* gas-phase dissociative ionization e⁻ + Ir(MeCp)(chd) → Ir(chd) + MeCp⁺ + 2 e⁻, chd: 1,3-cyclohexadiene: PBE0-D3(BJ)//ωB97X-D3(BJ) (remark: not checked against measurements; a ground state's spin is unsure) thermodynamic energy threshold E_thr at 0 K 13.34 eV
* O vacancy near the interface of HfO₂/SiO₂ on the Si(001) substrate, 1.6 Å into the amorphous HfO2 from interface 2, the first interface of SiO2 with HfO2, at a site bonded to 3 Hf, Fermi level at the VBM of Si, against O2 molecules: r²SCAN (remark: one site in one model; the defect moves or rebonds away from this site; a lower structure may be missing; not checked against measurements) formation energy (q = +2) 3.37 eV
* CuAu-ordered GaAlAs₂ (P4̄m2), point defect Ru_Al, chemically ordered alloy: HSE06 (remark: less sure for a partly filled d or f shell) (0/+) defect level above the top of the valence band 0.81 eV, (0/+) defect level below the bottom of the conduction band 1.03 eV, (-/0) defect level above the top of the valence band 1.28 eV, (-/0) defect level below the bottom of the conduction band 0.56 eV
* B4C (Cm), interstitial W: DD-RSH-CAM (remark: a lower state may be missing; a charge may not be stable; this method missed its lab check on levels) ZPL (e⁻ capture at q = +1) 2.36 eV, lattice relaxation energy for electron capture by the +1 charge state 0.14 eV, ⟨ħω⟩ (e⁻ capture, initial q = +1) 92 meV, Huang–Rhys factor S (lower bound, electron capture, q = +1) 1.5, classical CC-diagram barrier to nonradiative electron trapping by a defect of charge +1 8.69 eV, free-to-bound emission peak (radiative electron capture, initial q = +1) 2.21 eV
* free-standing hexagonal BN monolayer with one B atom replaced by Ge: rev-vdW-DF2 (remark: depends on the cell's size; not checked against measurements) formation energy when neutral (from diamond-structure Ge and α-B) 4.71 eV
* amorphous In-Ga-Zn oxide (In:Ga:Zn = 3:2:1), O atom (neighbours Zn at 1.98 Å (which has 4 O), In at 2.11 Å (6 O), In at 2.11 Å (6 O), In at 2.54 Å (7 O); 2.55 Å from the defect) at interstitial H (charge 0; as H on metal; nearest metals Zn at 1.7 Å, Zn at 2.3 Å, Ga at 2.9 Å, Ga at 3.2 Å and Ga at 3.3 Å): r²SCAN (remark: a learned potential made the glass; the structure isn't a minimum in HSE06; this form is never the stable one in HSE06) integrated s spin density within the atom's PAW sphere 0.006 electrons, p spin population ρp inside the atom's PAW sphere 0.096 electrons
* BaAg₅ (P6/mmm), r2SCAN lattice parameters and atomic positions: HSE06 + Boltzmann transport with a constant mean free path (remark: the same calculation in r2SCAN missed its lab check; so anisotropic that a polycrystal's value can lie far from the mean) Hall carrier density at 295 K from the absolute value of the average Hall coefficient 1.95 ×10²² cm⁻³, Hall-effect mobility at 295 K per nm of carrier mean free path 2.20 cm² V⁻¹ s⁻¹
* tetragonal (P42/nmc) HfO₂:B with B at a cation-site fraction of 6.25% and compensating V_O at an O-site fraction of 1.56%, relaxed lattice parameters and positions (zero stress), one Hf₃₀B₂O₆₃ SQS, no configurational averaging: PBEsol (remark: not checked against measurements; the tetragonal cell is distorted, and is tetragonal only on average) ε∞ (mean) 4.98
* WF₆ + Al(C₂H₅)₃ → W(C₂H₅)F₅ + Al(C₂H₅)₂F (gas-phase ligand exchange): transition-state theory with Eckart tunneling on PBE0-D3(BJ)//ωB97X-D3(BJ) (remark: not checked against measurements) decadic logarithm of the reaction rate constant in cm³ per molecule per second at 100 °C in the high-pressure limit -18.2, decadic logarithm of the reaction rate constant in cm³ per molecule per second at 200 °C in the high-pressure limit -17.6, decadic logarithm of the reaction rate constant in cm³ per molecule per second at 300 °C in the high-pressure limit -17.1, decadic logarithm of the reaction rate constant in cm³ per molecule per second at 400 °C in the high-pressure limit -16.8
* underdense amorphous InGaZnO₄ of density 5.24 g/cm³, In atom (neighbours O at 2.11, 2.13, 2.19, 2.41 and 2.41 Å; H at 1.92 Å; nearest metal Ga at 2.97 Å; 1.92 Å from the defect) at an O vacancy holding two H (charge 0; as two H on metals; the missing O was bonded to 2 In and 2 Zn; nearest metals Zn at 2.1 Å, In at 2.2 Å, Zn at 2.6 Å, In at 3.2 Å and Ga at 3.4 Å): LAK on r2SCAN geometries (remark: such values missed their lab check, which had only other elements; a learned potential made the glass; includes a lasting rearrangement of the glass; the sign means little, as η is near 1) ¹¹⁵In NMR quadrupolar coupling parameter C_Q 210 MHz, quadrupolar asymmetry 0.97
* m-HfO₂, point defect Bi_Hf, lowest-energy configuration for each charge state: DD-r2SCAN (remark: not checked against measurements) V_rel (q = +1, EF = VBM) 1.6 Å3, relaxation volume at charge +1, Fermi level at the bottom of the conduction band 2.9 Å3, dE_f/dε_∥ ((001) biaxial strain, tension positive, charge state +1, EF = E_VBM) -4 meV/%, dE_f/dε (uniaxial stress ∥ [100], tensile ε > 0, q = +1, EF = E_VBM) 30 meV/%
* β-Si₃N₄(0001) bearing 6.0 NH₂ groups and 6.0 NH groups per nm², reaction N-GaMe2* + NH3 → N-GaMe(NH2)* + CH4 (co-reactant's ligand exchange; following N-H* + GaMe3 → N-GaMe2* + CH4; the grafted Ga is bonded to one N and one NH2 of the surface), slab model with a 1.50 nm² lateral cell: ωB97M-V//r2SCAN+rVV10 (remark: r2SCAN+rVV10 missed its lab check on barriers) barrier height referenced to the adsorbed state 1.74 eV, transition state energy with respect to the isolated reactants 1.31 eV, barrier for the back reaction out of an intermediate 2.07 eV
* Ru(0001)-(2×2) with 0.25 ML of O in hcp sites, Si atom (in Cl4Si2; bonded to 2 Cl and Si, and to 2 Ru of the surface) of reacted Si2Cl6 (split into Cl4Si2 (on O and Ru) and 2 × Cl (on Ru)), adsorbed at an areal density of 0.99/nm²: r2SCAN+rVV10 (remark: other products may be lower) length of the shortest silicon–chlorine bond 2.07 Å, longest Si–Cl bond length 2.21 Å, bonded Si–Si distance 2.35 Å, minimum adsorbate–substrate bond length d(Si–Ru) 2.36 Å, maximum Si–Ru bond distance to the substrate 2.67 Å, vertical position with respect to the top non-H surface atom prior to adsorption 1.0 Å
* wurtzite-type Zn₀.₆₇Mg₀.₃₃O containing Ce at 2.08% of cation sites and charge-balancing cation vacancies at 2.08% of cation sites, single-domain, fully relaxed Zn₃₀Mg₁₆CeO₄₈ supercell, one special quasi-random structure: r²SCAN (remark: not checked against measurements) C11 188 GPa, C12 107 GPa, C13 94 GPa, C33 187 GPa, C44 39 GPa
* H-covered Ge(001)-2×1, reaction H* + H* → H2(g) (recombinative desorption) at neighbouring atoms of two dimers in one row (Ge-H and Ge-H), 2.56 nm² cell: rev-vdW-DF2//r2SCAN+rVV10 (remark: r2SCAN+rVV10 missed its lab check on barriers) activation energy Ea 1.33 eV, reverse barrier from the adsorbed products 0.03 eV
* amorphous Al2O3 with 7.2 OH per nm², reaction O-H* + AlMe3 → O-AlMe2* + CH4 (AlMe3 = trimethylaluminium) at a full inhibitor layer of acetic acid (bound by AcOH + OH* → C2H3O2* + H2O; 5.4 per nm²), less one molecule per cell,, 1.11 nm² cell: HSE06-D3(BJ)//r2SCAN+rVV10 (remark: not checked against measurements; one patch of a glass that a learned potential made; the reference layer relaxed to a lower form; the slab has a lower form) energy of the adsorbed products relative to the separated reactants -2.40 eV, reaction energy including product desorption, relative to the separated reactants -2.27 eV
* reaction Mo(CH2CHCH2)Cp(CO)2* → Mo(CH2CHCH2)Cp(CO)* + CO* on Mo(110) precovered with 4.6 H per nm², slab area 1.75 × 10⁻¹⁴ cm² per cell: harmonic transition-state theory on optB88-vdW//rev-vdW-DF2 (remark: the same calculation in rev-vdW-DF2 missed its lab check on clean surfaces' barriers; a bond is so stretched that an adsorbate may be little more than its pieces; an adsorbed state may be short-lived; may be too fast, as any rise to the separated fragments isn't counted) log10 of the forward rate coefficient in s⁻¹ at 200 °C 8.7, log10 of the forward rate coefficient in s⁻¹ at 300 °C 9.3, log10 of the forward rate coefficient in s⁻¹ at 400 °C 9.8
* monoclinic Ga₂O₃ (β phase, C2/m) with a substitutional Ta density of 9.5×10²⁰/cm³ (2.5% of the Ga lattice sites), charge-neutral periodic doping, site bonded to 6 oxygen atoms, cell fixed to the undoped r2SCAN lattice, no spin-orbit interaction: r²SCAN (remark: not checked against measurements) EF − E_CBM 1.050 eV
* 5-coordinated surface site of ScF₃ (100), reaction Sc* + F* + H(Me2amd)(g) → Sc(Me2amd)* + HF(g) (Me2amd = N,N'-dimethylacetamidinate) at a top Sc atom (originally bonded to 5 F), periodic surface cell, 1.62 nm² in area: rev-vdW-DF2//r2SCAN+rVV10 (remark: not checked against measurements) ligand uptake energy (negative = exothermic) -0.08 eV
* gas-phase ion-pair formation e⁻ + SnMe3(OiPr) → SnMe3⁻ + OiPr⁺ (rearranged) + e⁻: r2SCAN-D4//ωB97X-D3(BJ) (remark: not checked against measurements) thermodynamic energy threshold E_thr at 0 K 7.51 eV
* gaseous PdOF⁺, cation of: fluorooxopalladium: ωB97M-V//ωB97X-D3(BJ) ground-state spin multiplicity (2S + 1) 3
* Ir(cyclo-C(CH₂)CHCHCHCH)* → Ir* + cyclo-C(CH₂)CHCHCHCH* on Ir(111): harmonic transition-state theory on RPBE//rev-vdW-DF2 log10 of the forward rate coefficient in s⁻¹ at 200 °C -5.0, log10 of the forward rate coefficient in s⁻¹ at 300 °C -2.1, log10 of the forward rate coefficient in s⁻¹ at 400 °C -0.1, log10 of the backward rate constant in site⁻¹ s⁻¹ at 300 °C and unit coverages 4.2
* an isolated pair of neutral Cl and Ag atoms, lowest electronic state found, classical scattering by the repulsive part of the potential, by centre-of-mass energy: scalar-relativistic ωB97M-V (remark: not checked against measurements) MTCS at 100 eV 3.84 Å², MTCS at 300 eV 2.39 Å², MTCS at 1000 eV 1.29 Å², MTCS at 3000 eV 0.627 Å²
* clean Si(001)-2×1, with one C atom just under the site, reaction PH3(g) → PH2* + H* (dissociative adsorption) at the two atoms of one dimer (bare Si and bare Si), 2.36 nm² cell: transition-state theory on HSE06-D3(BJ)//r2SCAN+rVV10 (remark: r2SCAN+rVV10 missed its lab check on barriers) log₁₀ of the rate of crossing the barrier from the gas, per free site, in s⁻¹, at p = 1 Torr and T = 1000 °C 4.7
* monoclinic ZrO₂(1̄11) with a bridging hydroxyl coverage of 4.5 OH/nm², reaction O-H* + O-HfCl3* → (O)2HfCl2* + HCl (later ligand exchange; following O-H* + HfCl4 → O-HfCl3* + HCl; the grafted Hf is bonded to two O and one OH of the surface), slab model with a 1.33 nm² lateral cell: rev-vdW-DF2//r2SCAN+rVV10 (remark: r2SCAN+rVV10 missed its lab check on barriers; the saddle may be that of another motion) activation energy Ea 1.52 eV, reverse barrier from the adsorbed products 0.10 eV, overall energy barrier including desorption (largest rise from any state to a later one) 2.00 eV
* gaseous ZrCl(NH2), name: amidochlorozirconium: ωB97X-D3(BJ) (remark: a ground state's spin is unsure) ZPE 0.677 eV, lowest harmonic vibrational frequency 92 cm^-1, highest harmonic vibrational frequency 3635 cm^-1
* amorphous ternary oxide containing indium and gallium in a mole ratio of 3 to 1, O atom (bonded to 4 In; 2.14 Å from the defect) at interstitial H (charge -1; as H on metal; nearest metals Ga at 1.5 Å, In at 2.3 Å, In at 2.5 Å, In at 3.3 Å and Ga at 3.4 Å): r²SCAN (remark: such values missed their lab check; a learned potential made the glass; usually not the lowest form at this charge; includes a lasting rearrangement of the glass) ¹⁷O quadrupole coupling constant (C_Q) -2.58 MHz, quadrupolar asymmetry 0.65
* gaseous Ni(CO)3(NMe3), name: tricarbonyl(trimethylamine)nickel: r2SCAN-D4//ωB97X-D3(BJ) (remark: not checked against measurements; the double hybrid and the other functionals disagree) ionisation energy (vertical) 7.67 eV, adiabatic ionization potential 7.53 eV
* Me-amd/NiSi(111) (Ni/Si-terminated), 1.54 nm² cell, Me-amd: N,N'-dimethylacetamidinate: r2SCAN+rVV10//rev-vdW-DF2 (remark: not checked against measurements; a forced packing, past saturation) adsorbate formation energy, averaged over all adsorbates at 4.5/nm², with respect to CH₄(g), NH₃(g) and H₂(g) 4.28 eV
* α-cristobalite SiO₂(101) with 4.9 Q³ silanols/nm², O atom (in C2H7HfO2; bonded to C and Hf; accepting an H bond from O; one of 2 alike) of the adsorbed product of the step O-Hf(OMe)3* → O-HfH(OMe)2* + H2C=O (earlier: Hf(OMe)4 monomer binds at O-H and loses OMe as MeOH), adsorbed at an areal density of 0.61/nm²: r2SCAN+rVV10 (remark: the product may have lower forms) O-C bond distance 1.43 Å, O-Hf bond distance 2.01 Å, accepted H-bond length (H···acceptor, O donor) 1.73 Å, vertical position with respect to the top non-H surface atom prior to adsorption 1.3 Å
* gas-phase ion-pair formation e⁻ + GaMe2(nBu) → GaMe(nBu)⁺ + CH3⁻ + e⁻: PBE0-D3(BJ)//ωB97X-D3(BJ) (remark: not checked against measurements) thermodynamic energy threshold E_thr at 0 K 8.73 eV
* gas-phase reaction GeCl3(OEt) → GeHCl3 + MeCHO: transition-state theory on CCSD(T)//PBE0-D3(BJ) (remark: not checked against measurements) common logarithm of the unimolecular rate coefficient in the high-pressure limit (s⁻¹), 200 °C -18.1, common logarithm of the unimolecular rate coefficient in the high-pressure limit (s⁻¹), 300 °C -12.5, common logarithm of the unimolecular rate coefficient in the high-pressure limit (s⁻¹), 400 °C -8.6